First-principles data

Within PBEsol on r2SCAN geometries, vacancy-mediated Na diffusion in Ru1 Ti1 in Pm-3m, cubic (occupying the Ru lattice site, associated with a missing Ru atom) (remark: not checked against measurements; an upper bound; activation energies built on it missed their lab check) is found to have an Em (3D) of 3.99 eV and a highest transition-state energy among the impurity hops, referenced to the ground-state impurity–vacancy complex of 1.64 eV.
Si_i migration in N3 Nb4 in I4/mmm, tetragonal was studied in r2SCAN (remark: not checked against measurements), where its barrier to migration parallel to the (001) plane equals 3.30 eV, its Em (3D), upper bound equals 3.90 eV and its highest saddle-point energy along the Si diffusion path relative to bulk Si equals 6.53 eV.
interstitial H diffusion along the (11-22) twin boundary in WC-type TaN was studied in PBEsol (remark: not checked against measurements), where its migration energy along [1-100] equals 2.59 eV, its migration energy along [11-2-3] equals 0.30 eV, its lowest-direction migration energy relative to bulk equals -1.36 eV and its migration barrier in the easiest direction minus the bulk's, plus the segregation energy equals -2.85 eV.
Re_i migration in titanium diboride in P6/mmm, hexagonal was studied in PBEsol on r2SCAN geometries (remark: not checked against measurements), where its barrier to migration parallel to the (001) plane equals 0.61 eV, its Em (3D) equals 1.45 eV, its relative energy of the true interstitial configuration, referenced to the most stable configuration with the atom on a host site equals 0.14 eV and its migration barrier for purely interstitial diffusion, without occupying a host lattice site equals 0.47 eV.
Vacancy-mediated Os diffusion in pentatitanium trisilicide in P6_3/mcm, hexagonal (occupying the Ti lattice site, associated with a missing Ti atom) was studied in PBEsol on r2SCAN geometries (remark: not checked against measurements; activation energies built on it missed their lab check), where its migration energy along [001] equals 3.26 eV, its Em (3D), upper bound equals 3.86 eV and its highest transition-state energy among the impurity hops, referenced to the ground-state impurity–vacancy complex equals 3.26 eV.
Vacancy-mediated La diffusion in dititanium nitride in P4_2/mnm, tetragonal (occupying the Ti lattice site, associated with a missing Ti atom) was studied in r2SCAN (remark: not checked against measurements; activation energies built on it missed their lab check), where its migration energy along [001] equals 3.55 eV, its Em (3D), upper bound equals 4.05 eV and its highest transition-state energy among the impurity hops, referenced to the ground-state impurity–vacancy complex equals 3.55 eV.
Within RPBE on r2SCAN geometries, Rh_i migration in trinickel silicide in Pm-3m, cubic (remark: not checked against measurements) is found to have a barrier to migration parallel to the (010) plane of 1.09 eV, an Em (3D) of 1.28 eV and a highest saddle-point energy along the Rh diffusion path relative to bulk Rh of 4.28 eV.
Within r2SCAN, In_i migration in titanium monosilicide in Pnma, orthorhombic (b < c < a) (remark: not checked against measurements) is found to have a migration energy along [100] of 2.22 eV, an Em (3D) of 2.79 eV, a highest saddle-point energy along the In diffusion path relative to bulk In of 8.11 eV, a relative energy of the true interstitial configuration, referenced to the most stable configuration with the atom on a host site of 1.84 eV and a migration barrier for purely interstitial diffusion, without occupying a host lattice site of 0.95 eV.